| compound | symmetry | case | functional | remark | magnetic moment per atom [μB per atom] |
|---|---|---|---|---|---|
| CCr2NNb2 | P21/m | (010) facet, 7.6 Å slab | r²SCAN+rVV10 | doubtful | 0.3 |
| L21 FeRu2Sn | - | (110) facet, 8.7 Å slab | GGA-PBEsol | - | 0.9 |
| CoFe | Cmmm | (010) facet, 8.0 Å slab | RPBE | - | 2.2 |
| Cr2O2BrCl | - | sheet | GGA-PBEsol | - | 1.0 |
| CoNiSi2 | Pmm2 | - | LDA | - | 0.0 |
| VPt3 | Pm-3m | (111) surface, 6.8 Å film | GGA-PBE | - | 0.2 |
| Fe2N3V | P3m1 | (11-20) facet, 4.5 Å slab | GGA-PBEsol | doubtful | 0.2 |
| 1T-chromium ditelluride | - | freestanding sheet, 2L | LDA | - | 0.8 |